Calculated properties

At the DFT-r2SCAN level, ReGaSi (P4/nmm, no. 129) shows a rms displacement along one axis at 0 K (Re) of 0.025 Å, a rms displacement along one axis at 0 K (Ga) of 0.038 Å and a rms displacement along one axis at 0 K (Si) of 0.043 Å.
At the r²SCAN+rVV10 and r²SCAN level, MgZnTe2 (Pmn21) shows an electron Frohlich coupling of 0.393, an electron polaron binding of 12 meV, an electron polaron mass of 0.17 m_e, a hole Frohlich coupling of 0.791, a hole polaron binding of 24 meV and a mean longitudinal polar phonon of 30 meV.
At the r²SCAN with spin–orbit coupling level, mobile electrons in Ba4Ta2O9 (P6_3/m, no. 176) shows a Seebeck coefficient at 600 K (doping 1e+18 per cm³) of -694 μV/K, a Seebeck coefficient at 600 K (doping 1e+19 per cm³) of -495 μV/K, a Seebeck coefficient at 600 K (doping 1e+20 per cm³) of -298 μV/K and a Seebeck coefficient at 600 K (doping 1e+21 per cm³) of -114 μV/K.
At the r²SCAN with spin–orbit coupling level, mobile electrons in ordered Hf0.5Zr0.5O2 (P4/nbm, no. 125) shows a Seebeck coefficient at 900 K (doping 1e+18 per cm³) of -626 μV/K, a Seebeck coefficient at 900 K (doping 1e+19 per cm³) of -428 μV/K, a Seebeck coefficient at 900 K (doping 1e+20 per cm³) of -237 μV/K and a Seebeck coefficient at 900 K (doping 1e+21 per cm³) of -89 μV/K.